crystal & case & functional & Ag–N(amino) WBI & WBI(Ag–OH) \\
\hline
[Ag(C$_{2}$H$_{4}$NO$_{2}$)(OH)]- in aqueous media & linear, singlet, ligand bound by 1 amine N; ligand, in any protonation state: glycinate & ωB97M-V/SMD//B3LYP-D4 with no outer waters & 0.28 & 0.32 \\